Calculated properties

According to DFT (r2SCAN), cation–anion co-doped tetragonal HfO₂ (P42/nmc) with Gd on 12.5% of cation sites and F on 6.25% of anion sites (zero stress, one Hf₂₈Gd₄O₆₀F₄ special quasirandom structure (SQS)) (remark: not checked against measurements; the tetragonal cell is distorted, and is tetragonal only on average) has a shortest pseudocubic lattice parameter of 5.123 Å, a length of the middle pseudocubic axis of 5.141 Å and a length of the longest pseudocubic cell edge of 5.229 Å. According to DFT (PBEsol), non-polar orthorhombic (Pbcn) HfO2 with Y on 12.5% of the cation sites, Ti on 6.25% of the cation sites and compensating vacancies on 3.12% of the O sites (stress-free, one quasi-random Hf26Y4Ti2O62 cell) (remark: not checked against measurements) has a shortest pseudocubic lattice parameter of 4.998 Å, a length of the middle pseudocubic axis of 5.209 Å and a length of the longest pseudocubic cell edge of 5.662 Å. At the hybrid DFT (HSE06) level, tetragonal (P42/nmc) ZrO2 with Tb on 18.8% of the cation sites and compensating vacancies on 4.69% of the O sites (stress-free, one quasi-random Zr26Tb6O61 cell) (remark: not checked against measurements; the tetragonal cell is distorted, and is tetragonal only on average; nearer to cubic than to tetragonal) shows a shortest pseudocubic lattice parameter of 5.152 Å, a length of the middle pseudocubic axis of 5.159 Å and a length of the longest pseudocubic cell edge of 5.159 Å. According to DFT-LDA, monoclinic P21/c HfO₂ co-doped with Ca (3.12%) and Ta (6.25%) on the cation sublattice (zero stress, one Hf₂₉Ta₂CaO₆₄ special quasirandom structure (SQS)) (remark: not checked against measurements) has a shortest pseudocubic lattice parameter of 5.048 Å, a length of the middle pseudocubic axis of 5.142 Å and a length of the longest pseudocubic cell edge of 5.212 Å.